Computed values

At the r2SCAN molecular dynamics level, the recoil ejection of CuCl from the surface of initially bare Cu(111), then modified (added Cl: 1.5 per nm²) (kick along the outward normal to the group CuCl as a whole with ligands that it shared with its neighbours, which has 9 Cu-Cu and 2 Cl-Cu bonds to the surface and whose Cu lies 1.84 Å below the highest atom, 0.66 nm² cell at 0 K, one trajectory after a recoil of 4.85 eV) shows a kinetic energy of the CuCl along the normal (at 199.4 fs) of 0.34 eV.